Simulation summary

amorphous HfO2 with 6.7 OH per nm², reaction O-H* + Hf(OiPr)4 → O-Hf(OiPr)3* + iPrOH (Hf(OiPr)4 = tetraisopropoxohafnium), 2.39 nm² cell
functional: r2SCAN+rVV10
remark: one patch of a glass that a learned potential made
d(Hf–O) of the new bond in the product: 1.92 Å